PBEsol ΔSCF on r2SCAN+rVV10 geometries run on dried a-SiO2 slab with a free OH coverage of 1.4 nm⁻² and strained Si exposed at the surface, C atom (in C9H17N2Zr; bonded to H, 2 C and Zr; one of 5 alike) of reacted ZrCp(NMe2)3 (split into C9H17N2Zr (on O) and C2H6N (on Si)), coverage 0.69 per nm² (remark: not checked against measurements; one small patch, and a learned potential made the glass; the surface is metastable, as it has a lower form; other products may be lower) finished: core-level C 1s binding-energy shift (relative to C bonded to H, 2 C and Zr in gaseous ZrCp(NMe2)3) = -0.01 eV
PBEsol ΔSCF on r2SCAN+rVV10 geometries run on hydroxylated monoclinic HfO2 (-111) facet with 2.3 terminal OH and 2.3 μ-OH groups per nm², C atom (in C4H13HfN2; bonded to 3 H and N; one of 4 alike) of the adsorbed product of the step O-Hf(NMe2)3* → O-HfH(NMe2)2* + MeN=CH2 (earlier: Hf(NMe2)4 binds at O-H and loses NMe2 as HNMe2), coverage 0.76 per nm² (remark: not checked against measurements; the product may have lower forms) finished: C 1s CLS vs. the C site with one N and 3 H as bonded neighbours in gas-phase TDMAHf = -0.34 eV
r2SCAN ΔSCF on r2SCAN+rVV10 geometries run on hydroxylated α-Al2O3 (0001) facet with bridge-bonded OH at a surface concentration of 15.3/nm², C atom (bonded to 3 H and Ga) of intact adsorbed GaMe, coverage 0.73 per nm² (remark: not checked against measurements) finished: core-level C 1s binding-energy shift (relative to C bonded to 3 H and Ga in gaseous GaMe) = -1.54 eV, initial-state part of the C 1s shift (relative to C bonded to 3 H and Ga in gaseous GaMe) = -0.45 eV, final-state (screening) part of the C 1s shift (relative to C bonded to 3 H and Ga in gaseous GaMe) = -1.09 eV
RPBE ΔSCF on r2SCAN+rVV10 geometries run on clean Ru(0001) surface, C atom (in C3H9Si; bonded to 3 H and Si, and to Ru of the surface; one of 2 alike) of reacted SiHMe3 (split into C3H9Si (on Ru) and H (on Ru)), coverage 0.99 per nm² (remark: not checked against measurements; other products may be lower) finished: core-level C 1s binding-energy shift (relative to C bonded to 3 H and Si in gaseous SiHMe3, after adding the adsorbate-free surface's work function) = -1.39 eV